Experimentally, unstrained C (diamond, Fd-3m) has a band gap of 5.45 eV (298 K). cubic diamond (carbon) (+0.8% biaxial strain parallel to (001)) was studied in GW (G0W0 from PBE), where its calculated band gap equals 5.19 eV. Within r2SCAN, CsCl-type AuMg is found to have a calculated band gap of 0.00 eV. Experimentally, KTaO3 (Pm-3m) has a band gap of 3.5 eV (n-type). cubic potassium tantalate (at 20 GPa) was studied in PBEsol, where its calculated band gap equals 2.24 eV. Within LDA, HfTiN2 (space group R3m) is found to have a calculated band gap of 0.00 eV. tetragonal ordered AlAs0.5P0.5 (space group P-4m2, tetragonal) ((2+2) SL) was studied in r²SCANh, where its calculated band gap equals 2.28 eV. rock-salt lutetium monosulfide was studied in WC, where its calculated band gap equals 0.00 eV. Within LDA, VRuSi (space group F-43m) is found to have a calculated band gap of 0.00 eV. As measured, CdS (F-43m) has a band gap of 2.5 eV (β, zincblende). zinc-blende CdS (space group F-43m) was studied in PBEsol, where its calculated band gap equals 0.97 eV. Within mBJ, tetragonal KCdSb (space group P4/nmm, tetragonal) is found to have a calculated band gap of 0.43 eV. In the lab, BeS (F-43m) shows a band gap of 5.5 eV. B3 beryllium sulfide was studied in HSEsol, where its calculated band gap equals 3.94 eV. As measured, ZnO (F-43m) has a band gap of 3.27 eV (zinc blende). Within WC, B3 zinc oxide is found to have a calculated band gap of 0.60 eV. Experimentally, unstrained CaF2 (fluorite, Fm-3m) has a band gap of 12.0 eV. CaF2 (space group Fm-3m) (-2% biaxial strain in the (001) plane) was studied in HSE06, where its calculated band gap equals 9.58 eV.